{"compound": "WRu3Si4", "space_group": "R3", "system": "+1.5% shear strain between [11-20] and [1-100]", "method": "DFT (PBEsol)", "minimum optical phonon frequency ω_min at the Γ point (imaginary modes negative) [cm⁻¹]": 137.2}